When BrCsO₆Ti (P312) is calculated with DFT-PBEsol, the elastic stiffness coefficient c13 is 18.12 GPa, the elastic stiffness coefficient c33 is 60.02 GPa, the elastic stiffness coefficient c44 is 12.91 GPa, the ν (Hill average) is 0.325, the longitudinal sound velocity v_l (polycrystalline) is 4.588 km s⁻¹ and the transverse wave speed c_T in a polycrystalline solid is 2.335 km s⁻¹.
We ran SG4 on BaMg₅P₄ (P3̄m1) and found that its elastic stiffness coefficient c13 is 33.56 GPa, its elastic stiffness coefficient c33 is 104.1 GPa, its elastic stiffness coefficient c44 is 39.43 GPa, its ν (Hill average) is 0.268, its longitudinal sound velocity v_l (polycrystalline) is 5.959 km s⁻¹ and its transverse wave speed c_T in a polycrystalline solid is 3.354 km s⁻¹.